Simulation summary

free-standing ZrO$_2$ slab (parent phase: polar orthorhombic Pca21, orientation: (001), cation layers: 6), c-axis polarization, 1×2 cell (53 Å²) containing 1 O vacancy and 1 Ca in place of Zr, the dopants in the outermost cation plane on the P− side, with 2 OH⁻ adsorbed on P+ and 2 H⁺ on P− by one-shot HSE06 on r2SCAN+rVV10 orbitals and geometries (remark: not checked against measurements; includes a lasting rearrangement of the host) → solution energy (taking up rock-salt CaO and giving off monoclinic ZrO2) -0.927 eV per Ca